Crystal; Symmetry; Case; Functional; Remark; Top optical phonon [cm⁻¹]
Al2 C1 N1 O1 Sc1; R-3m, #166; +3% uniaxial strain along [11-20], other dimensions held; SevenNet-l3i5+D3(BJ) (machine-learned potential); without LO-TO splitting; 717
CsRb2KH4; Cmmm; -; r2SCAN; without LO-TO splitting; 747
Al2 Sc1 Sn1; P4/mmm, #123; -; SOGGA; without LO-TO splitting; 297
WTaAl2; Cmmm; -; HSE06; without LO-TO splitting; 361
Au1 Mg1 Rb1 S2; Cmme, #67; -; SOGGA; without LO-TO splitting; 375
Be1 Cd6 S7; R3m, #160; -; PET-MAD-S 1.6 (machine-learned potential); without LO-TO splitting; 629
LuNbO4; Cmc21; -; MACE-MPA-0 (machine-learned potential); without LO-TO splitting; 894
Co1 Cs1 S2; Immm, #71; -1.2% uniaxial strain along [001]; MACE-MPA-0 (machine-learned potential); "doubtful: it relaxed to a cell whose proportions differ from the given one's by over 8%; without LO-TO splitting"; 312
Ag2 Cu1; P4/nmm, #129; -; HSE06; without LO-TO splitting; 197
NaRbBi2O4; C2; -; SevenNet-0 (machine-learned potential); without LO-TO splitting; 539
ordered In0.5Ga0.5As; Cm, #8; +1.5% biaxial strain in the (001) plane, other dimensions held; r2SCAN; without LO-TO splitting; 242
Hf2 S1 Se5 Sn1; P3m1, #156; +0.8% uniaxial strain along [11-20]; HSE06+D3(BJ); without LO-TO splitting; 312